Simulation summary

[HSE] triclinic KInPuCl5 (P-1): computed least direct gap = 3.29 eV
[r²SCAN] Ni9InAl2 (P4/mmm): magnetisation = 0.23 T, spin polarisation at Fermi level = -63 %
[r²SCAN] ScNpO3 (Pnma): energy above hull = 0.0 meV/atom, cohesive energy = 7.05 eV/atom, density = 8.44 g/cm³, formation energy with spin-orbit coupling = -3.620 eV/atom
[r²SCAN] monoclinic Na4TcN3 (Cc): nearest neighbours (Tc–N) = 1.78 Å, nearest neighbours (Na–N) = 2.32 Å
[r²SCAN] NiPt7Cu4 (P-3m1): sizes of spin moments (with spin-orbit coupling, Ni) = 1.05 μB, net spin moment (with spin-orbit coupling) = 1.46 μB per formula unit
[r²SCAN] monoclinic Mn2PdTe4 (C2/m): mean Bader charge (Mn) = 0.91 e, mean Bader charge (Pd) = -0.10 e, mean Bader charge (Te) = -0.43 e
[r²SCAN] orthorhombic BaYPd10 (Pmmm): unscreened plasma energy of free electrons = 3.89 eV, least unscreened plasma energy over polarisations = 2.98 eV, lowest plasmon = 7.38 eV, plasmonic quality −ε1/ε2 at 633 nm = 0.31, sunlight absorbed by an opaque piece = 38 %, daylight through a 10 nm film = 25 %
[r²SCAN] orthorhombic Eu2TiO5: bulk over shear modulus = 2.23, longitudinal sound speed = 5.85 km/s, transverse sound speed = 3.10 km/s, mean sound speed = 3.46 km/s, Debye temperature = 427 K, minimum lattice thermal conductivity = 1.1 W/(m K)
[r²SCAN] tetragonal Ir2PdZn9 (P4/mmm): nearest neighbours (Zn–Zn) = 2.65 Å, nearest neighbours (Ir–Zn) = 2.66 Å, nearest neighbours (Pd–Zn) = 2.68 Å
[r²SCAN] orthorhombic SrIrSi (Cmce): interband ε2 (0.5 eV) = 23, interband ε2 (0.75 eV) = 34, interband ε2 (1 eV) = 21, interband ε2 (1.25 eV) = 14, interband ε2 (1.5 eV) = 13, interband ε2 (2 eV) = 8.1
[r2SCAN+U] monoclinic K2Fe(HPO4)(H2PO4)F2 (P21): electron mass (along a) = 12 m_e
[r²SCAN] orthorhombic Sc5AgIn6 (Immm): nearest neighbours (Sc–In) = 3.06 Å, nearest neighbours (Ag–In) = 3.10 Å
[r²SCAN] orthorhombic AuSn4Sb (Cmcm): volume = 26.4 Å³/atom
[r2SCAN+rVV10] orthorhombic CsK2InBi2 (Ibam): energy of formation = -0.48 eV/atom
[r2SCAN+rVV10] monoclinic Y4InAsTe2 (P2/m): electrons per atom (filled shells, Y 4d) = 2.0, electrons per atom (filled shells, In 5s) = 1.2, band centre from the Fermi level (filled shells, In 5s) = -5.47 eV, electrons per atom (filled shells, In 5p) = 2.5, band centre from the Fermi level (filled shells, In 5p) = -1.15 eV, electrons per atom (filled shells, As 4s) = 1.5
[r²SCAN] monoclinic BiCrO4Cl (C2/m): nearest neighbours (Cr–O) = 1.60 Å, nearest neighbours (Bi–O) = 2.31 Å, nearest neighbours (Bi–Cl) = 2.65 Å